First-principles data

formula; case; functional; remark; result
hydroxylated monoclinic HfO2 (001) with a bridging OH density of 7.6 nm⁻²; "reaction O-Zr(C5H5)(NMe2)2* + H2O → O-Zr(C5H5)(NMe2)(OH)* + HNMe2 (co-reactant's ligand exchange; following O-H* + ZrCp(NMe2)3 → O-Zr(C5H5)(NMe2)2* + HNMe2; the grafted Zr is bonded to two O and one OH of the surface), 1.06 nm² supercell"; rev-vdW-DF2//r2SCAN+rVV10; "r2SCAN+rVV10 missed its lab check on barriers; a higher saddle may lie on the way; the barrier may be largely the molecule's release from another site; the path ends above the lowest product, and the step's own rise may be far lower"; overall ΔE‡ including the desorption step (greatest rise from any state to any that follows it) 0.82 eV
low quartz (silicon(IV) oxide); substitutional hafnium impurity at the silicon site complexed with a substitutional hafnium impurity at the silicon site, charge +1, spin 1/2, about C1 symmetry, nucleus: Si with 4 O at 1.61 Å, 4.22 Å from the atom with the most spin; PBEsol on HSE06 geometries; the isotropic part lacks core polarization; "²⁹Si Fermi contact term -0.08 MHz; anisotropic HF interaction constant b for ²⁹Si (defined by A∥ = a + 2b) -0.25 MHz"